non-crystalline In2O3, O atom (bonded to 4 In at 2.08 to 2.23 Å), defect-free, quenched sample 1 by HSE06 on r2SCAN geometries (remark: such values missed their lab check; a learned potential made the glass) => ¹⁷O C_Q -2.99 MHz